ordered Ba0.125Ca0.875WO4 [#81] by r2SCANh → heat of formation -2.84 eV atom⁻¹
ilmenite NaSbO3 [R-3], no spin by r²SCAN → heat of formation -1.79 eV atom⁻¹
Dy5Tc(BO3)6 [#2] by r²SCAN → heat of formation -3.10 eV atom⁻¹
V8C3O [#3] by r²SCAN → heat of formation -0.80 eV atom⁻¹
Ca7Ta16PoO48 [#42] by HSEsol → heat of formation -3.02 eV atom⁻¹
ordered Sr2ZrGe0.5Si0.5O6 [#148] by r²SCAN → heat of formation -3.20 eV atom⁻¹
LiBa2Sn [#62] by r²SCAN → heat of formation -0.51 eV atom⁻¹
NaLa23V7O44(PO4) [#1] by HSE → heat of formation -3.29 eV atom⁻¹